## a-Ta2O5 with an OH site density of 4.7 sites/nm², MoO2Cl2 adsorbed on a full inhibitor layer of butylphosphonic acid (bound by BuPO3H2 + OH* → PC4H10O3* + H2O; 4.7 per nm²), surface cell area 1.27 nm²
r2SCAN+rVV10 results
remark: not checked against measurements; one patch of a glass that a learned potential made; the slab has a lower form
energy of molecular adsorption, with negative values meaning bound: -0.49 eV

## clean Mo(110) surface, bis(ethylbenzene)molybdenum adsorbed on a full inhibitor layer of acetylacetone (enol) (bound by Hacac → C5H7O2* + ½ H2; 3.3 per nm²), less one molecule per cell,, surface cell area 1.54 nm²
r2SCAN+rVV10 results
remark: not checked against measurements
energy of molecular adsorption, with negative values meaning bound: -0.94 eV

## a-SiO2 with an OH site density of 4.1 sites/nm², MoO2Cl2 adsorbed on a full inhibitor layer of trimethoxy(phenyl)silane (bound by SiPh(OMe)3 + H* → SiC8H11O2* + CH4O; 2.1 per nm²), surface cell area 1.45 nm²
optB88-vdW//r2SCAN+rVV10 results
remark: not checked against measurements; one patch of a glass that a learned potential made; the slab has a lower form
energy of molecular adsorption, with negative values meaning bound: -0.66 eV

## clean W(110) surface, MoCl5 adsorbed on a full inhibitor layer of CF3COOH (bound by CF3COOH → C2OF3* + O* + ½ H2; 3.4 per nm²), less one molecule per cell,, surface cell area 1.48 nm²
r2SCAN+rVV10 results
remark: not checked against measurements
energy of molecular adsorption, with negative values meaning bound: -2.65 eV

## clean Cu(111) surface, tricarbonyl(trimethylenemethane)ruthenium adsorbed on a full inhibitor layer of diethyl sulfide (bound by Et2S → C4H9S* + ½ H2; 2.7 per nm²), less one molecule per cell,, surface cell area 1.48 nm²
r2SCAN+rVV10 results
remark: not checked against measurements; the inhibitors move aside, over an unknown barrier
energy of molecular adsorption, with negative values meaning bound: -0.88 eV

## β-Si3N4(0001) with 6.0 OH and 6.0 NH per nm², acetic acid adsorbed, 1.50 nm² cell
optB88-vdW//r2SCAN+rVV10 results
remark: not checked against measurements; the slab has a lower form
energy of molecular adsorption, with negative values meaning bound: -0.83 eV

## clean Ru(0001) surface, bis(ethylcyclopentadienyl)ruthenium adsorbed on a full inhibitor layer of trichloro(propyl)silane (bound by Si(nPr)Cl3 → SiC3H7Cl* + 2 Cl*; 1.3 per nm²), less one molecule per cell,, surface cell area 1.57 nm²
rev-vdW-DF2//r2SCAN+rVV10 results
remark: not checked against measurements
energy of molecular adsorption, with negative values meaning bound: -2.38 eV

## a-Al2O3 with an OH site density of 7.2 sites/nm², methylsilane adsorbed, surface cell area 1.11 nm²
r2SCAN+rVV10 results
remark: not checked against measurements; includes a surface proton's move; one patch of a glass that a learned potential made; the slab has a lower form
energy of molecular adsorption, with negative values meaning bound: -0.55 eV

## hydroxylated m-ZrO2(-111) with 4.5 bridging OH/nm², tetrakis(dimethylamido)hafnium adsorbed on a full inhibitor layer of (dimethylamino)trimethylsilane (bound by SiMe3(NMe2) + H* → SiC3H9* + C2H7N; 3.0 per nm²), less one molecule per cell,, surface cell area 1.33 nm²
ωB97M-V//r2SCAN+rVV10 results
remark: not checked against measurements; includes a rearrangement of the surface
energy of molecular adsorption, with negative values meaning bound: -1.07 eV

## a-WO3 with 4.1 OH/nm² (W native oxide model), MoO2Cl2 adsorbed on a full inhibitor layer of acetic acid (bound by AcOH + OH* → C2H3O2* + H2O; 3.4 per nm²), surface cell area 1.46 nm²
HSE06-D3(BJ)//r2SCAN+rVV10 results
remark: not checked against measurements; one patch of a glass that a learned potential made
energy of molecular adsorption, with negative values meaning bound: -1.05 eV

## a-TiO2 with an OH site density of 4.1 sites/nm², bis(ethylcyclopentadienyl)ruthenium adsorbed on a full inhibitor layer of butanethiol (bound by BuSH + OH* → C4H9S* + H2O; 2.7 per nm²), less one molecule per cell,, surface cell area 1.46 nm²
rev-vdW-DF2//r2SCAN+rVV10 results
remark: not checked against measurements; one patch of a glass that a learned potential made
energy of molecular adsorption, with negative values meaning bound: -0.74 eV

## TiN (100), bare, tricarbonyl(2,3-dimethylbutadiene)ruthenium adsorbed on a full inhibitor layer of aniline (bound by aniline → C6H6N* + ½ H2; 4.5 per nm²), surface cell area 1.78 nm²
optB88-vdW//r2SCAN+rVV10 results
remark: not checked against measurements; its electronic state is in doubt
energy of molecular adsorption, with negative values meaning bound: -0.58 eV

## bare Pt(111), tetrakis(dimethylamido)hafnium adsorbed on a full inhibitor layer of trimethoxy(propyl)silane (bound by Si(nPr)(OMe)3 → SiC6H15O3* + ½ H2; 1.8 per nm²), less one molecule per cell,, 1.67 nm² cell
rev-vdW-DF2//r2SCAN+rVV10 results
remark: not checked against measurements
energy of molecular adsorption, with negative values meaning bound: -2.73 eV

## amorphous Si2N2O (1.7 NH2/nm², 3.4 OH/nm², 3.4 NH/nm²), AsH3 adsorbed, surface cell area 1.18 nm²
HSE06-D3(BJ)//r2SCAN+rVV10 results
remark: not checked against measurements; one patch of a glass that a learned potential made; the slab has a lower form
energy of molecular adsorption, with negative values meaning bound: -0.39 eV

## a-HfO2 with an OH site density of 6.7 sites/nm², tetrakis(dimethylamido)hafnium adsorbed on a full inhibitor layer of CF3COOH (bound by CF3COOH + OH* → C2O2F3* + H2O; 4.2 per nm²), less one molecule per cell,, surface cell area 1.19 nm²
optB88-vdW//r2SCAN+rVV10 results
remark: not checked against measurements; one patch of a glass that a learned potential made
energy of molecular adsorption, with negative values meaning bound: -1.19 eV